First-principles data

ZnSb₂Se [R3m] was studied in hybrid DFT (HSE06), where its E_f equals -0.33 eV/atom. MgB₂O₄ (magnesium metaborate) [I4̄] was studied in DFT (r2SCAN), where its E_f equals -2.71 eV/atom.